| formula | method | remark | result |
|---|---|---|---|
| P63/mmc Mg(0001) on Pm-3m RbCaF3(100), fit 2 | r²SCAN+rVV10 | this method failed a lab check: work of separation | ideal work of separation (W_sep) 0.425 J/m2 |
| tetragonal HfSiS(001)/cubic Au(110) junction, fit 4 | r²SCAN+rVV10 | - | ideal work of separation (W_sep) 0.919 J/m2; minimum distance across the interface d_min 2.44 angstrom; contact potential difference -0.362 eV |
| P63/mmc WSe2(0001) on F-43m BP(111)B | r²SCAN+rVV10 | - | ideal work of separation (W_sep) 0.459 J/m2; interface dipole potential -0.605 eV |
| I41/amd YSi2(001) on P4/nmm LaCuOSe(101), fit 3 | r²SCAN+rVV10 | this method failed a lab check: work of separation | ideal work of separation (W_sep) 1.27 J/m2 |
| Pm-3m HoHg(110) on Pm-3m SrHg(100) | r²SCAN+rVV10 | - | ideal work of separation (W_sep) 1.74 J/m2; minimum distance across the interface d_min 2.83 angstrom; contact potential difference -0.0363 eV |
| cubic NbC(100)/tetragonal GeO2(100) junction | r²SCAN+rVV10 | this method failed a lab check: work of separation | ideal work of separation (W_sep) 1.39 J/m2 |
| K(110) bonded to VN(001) (rock salt type) | r²SCAN+rVV10 | - | separation work 0.710 J/m2; work of adhesion Wad (at most 2γ_metal) 0.265 J/m2; angle of contact 0 °; vertical distance across the interface 2.61 angstrom |
| Fm-3m Pt(111) on Im-3m Na(110), fit 2 | r²SCAN+rVV10 | - | ideal work of separation (W_sep) 2.12 J/m2; minimum distance across the interface d_min 2.69 angstrom; contact potential difference 2.91 eV |
| rhombohedral Ba2NF(10-14)/cubic BaS(100) junction | r²SCAN+rVV10 | - | ideal work of separation (W_sep) 0.443 J/m2; minimum distance across the interface d_min 2.82 angstrom; interface dipole potential -0.479 eV |
| rhombohedral MgCO3(10-14)/rhombohedral Cr2O3(10-11) junction | r²SCAN+rVV10 | - | ideal work of separation (W_sep) 1.09 J/m2; minimum distance across the interface d_min 1.88 angstrom; interface dipole potential -0.699 eV |
| cubic Sc3InN(100)/cubic CsPbF3(100) junction | r²SCAN+rVV10 | this method failed a lab check: work of separation | ideal work of separation (W_sep) 1.11 J/m2 |
| cubic SrCl2(110)/orthorhombic BeSiN2(010) junction | r²SCAN+rVV10 | - | ideal work of separation (W_sep) 0.570 J/m2; minimum distance across the interface d_min 2.32 angstrom; interface dipole potential -1.36 eV |
| P4/nmm AgLaOS(001) on P43212 Cu2S(101), fit 2 | r²SCAN+rVV10 | - | ideal work of separation (W_sep) 1.47 J/m2; minimum distance across the interface d_min 2.25 angstrom; interface dipole potential -1.19 eV |
| tetragonal SrZnF4(112)/orthorhombic Cs2S3(110) junction | r²SCAN+rVV10 | - | ideal work of separation (W_sep) 0.561 J/m2; minimum distance across the interface d_min 2.33 angstrom; interface dipole potential 1.62 eV |
| Amm2 KNbO3(010) on P42/mnm SnO2(110), fit 2 | r²SCAN+rVV10 | - | ideal work of separation (W_sep) 1.58 J/m2; minimum distance across the interface d_min 2.01 angstrom; interface dipole potential -1.53 eV |
| cubic Na(110)/tetragonal CuBSe2(101) junction | r²SCAN+rVV10 | this method failed a lab check: work of separation | ideal work of separation (W_sep) 0.863 J/m2 |
| orthorhombic AuSn4(001)/orthorhombic ScAlN2(100) [wurtzite (11-20)] junction | r²SCAN+rVV10 | this method failed a lab check: work of separation | ideal work of separation (W_sep) 1.08 J/m2 |
| tetragonal In(001)/cubic HoRh(100) junction, fit 4 | r²SCAN+rVV10 | - | ideal work of separation (W_sep) 3.29 J/m2; minimum distance across the interface d_min 2.81 angstrom; contact potential difference -0.0455 eV |
| rhombohedral InBO3(10-14)/monoclinic LiTa3O8(110) junction | r²SCAN+rVV10 | - | ideal work of separation (W_sep) 0.943 J/m2; minimum distance across the interface d_min 1.87 angstrom; interface dipole potential -0.386 eV |
| cubic Na2Se(111)/tetragonal CuGaSe2(110) junction | r²SCAN+rVV10 | - | ideal work of separation (W_sep) 0.364 J/m2; minimum distance across the interface d_min 2.47 angstrom; interface dipole potential -2.21 eV |
| cubic CoSi(110)/cubic LiGa(110) junction | r²SCAN+rVV10 | - | ideal work of separation (W_sep) 2.06 J/m2; minimum distance across the interface d_min 2.36 angstrom; contact potential difference 0.994 eV |
| tetragonal Ca4P2O(001)/hexagonal MoS2(0001) junction | r²SCAN+rVV10 | - | ideal work of separation (W_sep) 0.554 J/m2; minimum distance across the interface d_min 2.86 angstrom; interface dipole potential -1.14 eV |
| tetragonal Ca4Bi2O(001)/cubic Ar(100) junction | r²SCAN+rVV10 | - | ideal work of separation (W_sep) 0.105 J/m2; minimum distance across the interface d_min 3.13 angstrom; interface dipole potential 0.512 eV |
| P63/mmc Ti3Al(0001) on Fm-3m Th(110) | r²SCAN+rVV10 | - | ideal work of separation (W_sep) 2.78 J/m2; minimum distance across the interface d_min 2.64 angstrom; contact potential difference 1.18 eV |
| rhombohedral Sb(0001)/cubic TbHg(110) junction, fit 3 | r²SCAN+rVV10 | - | ideal work of separation (W_sep) 1.23 J/m2; minimum distance across the interface d_min 2.84 angstrom; contact potential difference 0.710 eV |
| P-6m2 TaN(10-11) on Pnma TiB(101), fit 3 | r²SCAN+rVV10 | - | ideal work of separation (W_sep) 4.26 J/m2; minimum distance across the interface d_min 2.27 angstrom; contact potential difference 0.0253 eV |
| cubic CoAl(110)/monoclinic CoGe(110) junction | r²SCAN+rVV10 | - | ideal work of separation (W_sep) 3.77 J/m2; minimum distance across the interface d_min 2.26 angstrom; contact potential difference 0.0841 eV |
| F-43m ZnSe(110) on Imma NiFe2O4(100) [spinel (110)] | r²SCAN+rVV10 | - | ideal work of separation (W_sep) 1.11 J/m2; minimum distance across the interface d_min 1.95 angstrom; interface dipole potential -0.0760 eV |
| trigonal SnS2(0001)/hexagonal BaAgSb(0001) junction | r²SCAN+rVV10 | - | ideal work of separation (W_sep) 0.757 J/m2; minimum distance across the interface d_min 3.09 angstrom; interface dipole potential 3.73 eV |
| orthorhombic BiInO3(100)/tetragonal SnO2(100) junction | r²SCAN+rVV10 | - | ideal work of separation (W_sep) 1.72 J/m2; minimum distance across the interface d_min 2.04 angstrom; interface dipole potential -1.11 eV |
| cubic GaP(110)/cubic Y2O3(110) junction | r²SCAN+rVV10 | - | ideal work of separation (W_sep) 1.54 J/m2; minimum distance across the interface d_min 1.91 angstrom; interface dipole potential 2.78 eV |
| P-3m1 MgAl2C2(0001) on Fm-3m CaSe(100) | r²SCAN+rVV10 | - | ideal work of separation (W_sep) 0.631 J/m2; minimum distance across the interface d_min 2.68 angstrom; interface dipole potential 0.499 eV |